Calculated properties

According to r²SCAN+rVV10, the reaction Si-O + HF → Si-F + H-O of one molecule with one Si-O bond in amorphous SiO2 (at one 1.63 Å bond picked as typical, with the attacked Si bonded to 4 O, and the leaving O to 2 Si at an angle of 126° to the bond) (remark: a learned potential made the glass; the highest of 2 saddles) has a zero-point energy (ZPE) contribution to the transition state energy, referenced to the isolated molecule and the empty glass of 0.01 eV.
According to r²SCAN+rVV10, the reaction Zr-O + H2O → Zr-OH + H-O of one molecule with one Zr-O bond in ZrSiO4 in the amorphous state (at one 2.23 Å bond picked as typical, with the attacked Zr bonded to 7 O, and the leaving O to 4 Zr at angles of 97°, 109° and 140° to the bond) (remark: a learned potential made the glass; other bonds change too; rough, as the saddle's unstable mode wasn't resolved; the attacked bond doesn't fully break) has a zero-point energy (ZPE) contribution to the transition state energy, referenced to the isolated molecule and the empty glass of 0.06 eV.